Simulation summary

Q: What does r2SCAN meta-GGA give for orthorhombic BaSrBr2I2 (Imma) (remark: doubtful: the cell and its end members may not have kept one structure)?
A: The energy of mixing ΔE_mix (reference states: BaBrI and SrBrI, both in space group P4/nmm) is 5.391 meV/atom.